Calculated properties

I(ads) on Si-precovered, Si-terminated C54-TiSi2(111) (17.6 Si adatoms per nm²), surface cell area 1.36 nm² / rev-vdW-DF2 (remark: this method missed its lab check on clean surfaces; the surface itself rearranges; the layer rearranges into a lower form than its reference; the layer has a lower arrangement that the search missed; the search may have missed a lower arrangement of the layer) / adsorption energy (negative if bound): -2.92 eV / change in adsorption energy from the clean surface (positive if weaker): -0.46 eV
GeH4/anatase-TiO2(101), clean surface, coverage 0.86 × 10¹⁴ cm⁻², molecular state / rev-vdW-DF2//r2SCAN+rVV10 (remark: not checked against measurements) / adsorption energy (negative if bound): -0.29 eV
CoSi(100) slab, Co/Si-terminated, with adsorbed atomic Cl / rev-vdW-DF2 (remark: this method missed its lab check) / adsorption energy (negative if bound): -3.45 eV / formation energy (against HCl(g) and H2(g)): -1.17 eV
HF on (110)-oriented tetragonal MoSi2 with a mixed Mo/Si terminating layer / RPBE//rev-vdW-DF2 (remark: the same calculation in rev-vdW-DF2 missed its lab check) / adsorption energy (negative if bound): -0.08 eV
BH3 on B-precovered Mo(110) (23.2 B/nm²), surface cell area 1.12 nm² / RPBE//rev-vdW-DF2 (remark: the same calculation in rev-vdW-DF2 missed its lab check on clean surfaces) / adsorption energy (negative if bound): -1.52 eV / change in adsorption energy from the clean surface (positive if weaker): 0.92 eV
atomic Cl adsorbed on Si-terminated CoSi2(111) precovered with 2.0 Co(Cp) per nm², surface cell area 1.49 nm² / optB88-vdW//rev-vdW-DF2 (remark: the same calculation in rev-vdW-DF2 missed its lab check on clean surfaces) / adsorption energy (negative if bound): -3.71 eV
H2 adsorbed on a freestanding graphene sheet, coverage 0.77 × 10¹⁴ cm⁻², molecular state / RPBE-D3//r2SCAN+rVV10 / adsorption energy (negative if bound): -0.07 eV
SiH2(NEt2)2 adsorbed on chlorinated monoclinic HfO2(-111), with 2.3 terminal Cl and 6.9 bridging Cl per nm², coverage 0.57 × 10¹⁴ cm⁻², molecular state / ωB97M-V//r2SCAN+rVV10 (remark: not checked against measurements) / adsorption energy (negative if bound): -0.81 eV
PCl3 adsorbed at the bare (-111) face of monoclinic ZrO2, coverage 0.75 × 10¹⁴ cm⁻², molecular state / r2SCAN+rVV10 (remark: not checked against measurements; at best metastable, as a reacted form is lower in r2SCAN+rVV10) / adsorption energy (negative if bound): -1.05 eV
Hf(OEt)4 adsorbed on Si(100)-(2×1), with one H on each dimer atom, coverage 0.42 × 10¹⁴ cm⁻², molecular state / RPBE-D3//r2SCAN+rVV10 (remark: not checked against measurements; counts from the monomer, though the vapour can be largely dimers) / adsorption energy (negative if bound): -0.62 eV
SiF2 adsorbed on silanol-terminated α-quartz SiO2(0001), 9.7 geminal Si–OH nm⁻², coverage 0.70 × 10¹⁴ cm⁻², molecular state / ωB97M-V//r2SCAN+rVV10 (remark: the same calculation in r2SCAN+rVV10 missed its lab check) / adsorption energy (negative if bound): -0.58 eV
Al(NMe2)3 adsorbed on β-Si3N4(0001) with 6.0 NH2 and 6.0 NH per nm², coverage 0.67 × 10¹⁴ cm⁻², molecular state / RPBE-D3//r2SCAN+rVV10 (remark: not checked against measurements; counts from the monomer, though the vapour can be largely dimers) / adsorption energy (negative if bound): -1.34 eV
SiH2(NEt2)2 adsorbed on Si0.5Ge0.5(100)-(2×1), with one Cl on each dimer atom, coverage 0.41 × 10¹⁴ cm⁻², molecular state / RPBE-D3//r2SCAN+rVV10 (remark: not checked against measurements; one random arrangement of the alloy) / adsorption energy (negative if bound): -0.47 eV
Al(C2H5)2(2,4-pentanedionate) on NiAl(110) with Al/Ni termination, acac: acetylacetonate / RPBE//rev-vdW-DF2 (remark: the same calculation in rev-vdW-DF2 missed its lab check) / adsorption energy (negative if bound): 1.31 eV / formation energy (against Al(s), CH4(g), H2O(g) and H2(g)): 9.03 eV
Co2(CO)8 adsorbed on bare Cu(111), coverage 1.14 per nm², intact / vdW-DF2 (remark: the same calculation in r2SCAN+rVV10 missed its lab check; at best metastable, as a reacted form is lower in r2SCAN+rVV10) / adsorption energy (negative if bound): 0.37 eV
H2O2 on an AlN(0001) slab with NH2 on three out of four top Al atoms and NH3 on the others, coverage 1.00 × 10¹⁴ cm⁻², molecular state / r2SCAN+rVV10 (remark: not checked against measurements; the slab has an unscreened polarization field) / adsorption energy (negative if bound): -0.51 eV
Ti(OiPr)4 adsorbed on fluorinated α-Al2O3(0001), with 15.3 bridging F per nm², coverage 0.73 × 10¹⁴ cm⁻², molecular state / RPBE-D3//r2SCAN+rVV10 (remark: not checked against measurements) / adsorption energy (negative if bound): -0.84 eV
SiCl4 on clean hexagonal La2O3(0001), coverage 0.83 × 10¹⁴ cm⁻², molecular state / rev-vdW-DF2//r2SCAN+rVV10 (remark: not checked against measurements; at best metastable, as a reacted form is lower in r2SCAN+rVV10) / adsorption energy (negative if bound): -1.45 eV
MeCpH adsorbed on Ir(111), MeCpH: 1-methylcyclopentadiene / rev-vdW-DF2 (remark: this method missed its lab check) / adsorption energy (negative if bound): -2.51 eV / formation energy (against CH4(g) and H2(g)): 3.96 eV
atomic Cl adsorbed on GaAs(100)-(2×2), ending in As dimers with one H each, coverage of 0.78 × 10¹⁴ cm⁻² / RPBE-D3//r2SCAN+rVV10 (remark: not checked against measurements; a bond of the surface opens) / adsorption energy (negative if bound): -2.11 eV / adsorption energy (against half a free Cl2 molecule): -0.81 eV
CH3C(CH2)OH adsorbed on the Rh(111) surface / rev-vdW-DF2 (remark: this method missed its lab check) / adsorption energy (negative if bound): -1.36 eV / formation energy (against CH4(g), H2O(g) and H2(g)): 1.99 eV
Ru(EtCp)(dmpd) adsorbed on Ru(0001) precovered with 3.8 NH per nm², 1.59 nm² cell, dmpd: 2,4-dimethylpentadienyl / optB88-vdW//rev-vdW-DF2 (remark: the same calculation in rev-vdW-DF2 missed its lab check on clean surfaces) / adsorption energy (negative if bound): -0.95 eV / change in adsorption energy from the clean surface (positive if weaker): 0.54 eV
atomic chlorine adsorbed on the GaN(10-10) surface with one NH2 on each topmost Ga atom and one H on each topmost N atom, coverage of 1.01 × 10¹⁴ cm⁻² / rev-vdW-DF2//r2SCAN+rVV10 (remark: not checked against measurements) / adsorption energy (negative if bound): -1.62 eV / adsorption energy (against half a free Cl2 molecule): -0.20 eV
O2/Ge(100)-(2×1) with OH and H on opposite ends of each dimer and every OH on the same side of the row, coverage 0.78 × 10¹⁴ cm⁻², molecular state / r2SCAN+rVV10 (remark: not checked against measurements; at best metastable, as a reacted form is lower in r2SCAN+rVV10; a bond of the surface opens) / adsorption energy (negative if bound): -0.70 eV